Calculated properties

| Compound | Space group | Case | Theory | Remark | Total spin moment ms of the cell [Bohr magnetons] | Largest local magnetic moment (spin contribution) [Bohr magnetons] |
|---|---|---|---|---|---|---|
| orthorhombic hafnium zirconium nitride Hf₂ZrN₄ | Cmcm, no. 63 | neutral vacancy on the nitrogen sublattice (next to 3 Hf and 2 Zr), supercell of 42 atoms | AM05 | doubtful | 0.003 | 0.000 |
| scandium bromide | - | selenium replacing bromine in a sheet, Se doping level: 4.17% | r2SCAN+D3(BJ)-ATM | - | 1 | 0.643 |